compound  space group  method  result
titanium telluride TiTe₃  #11  LDA  electronic DOS in a window of about ±0.4 eV centered on the Fermi energy 0.409 states/eV per atom
LaYTl2Te4  P2/m  LDA  electron effective mass m* 0.63 m_0